{"formula": "Cu3PSe4", "sg": "P-43m", "case": "+0.5% biaxial strain in the (001) plane", "xc": "SevenNet-l3i5 (machine-learned potential)", "lowest zone-center optical phonon frequency (negative if imaginary) [cm^-1]": 38.32}
{"formula": "B2NP", "sg": "I-42d", "case": "-2% [100] uniaxial strain", "xc": "GFN1-xTB (tight binding)", "V/N [A^3/atom]": 8.6}